Computed values

- La₂BiTe [R3̄m, No. 166]: GGA-PBEsol Debye temperature (elastic) 200.8 K
- VWRu6 [P-6m2]: OFR2 electronic density of states near the Fermi level (within about 0.4 eV) 1.165 states/eV per atom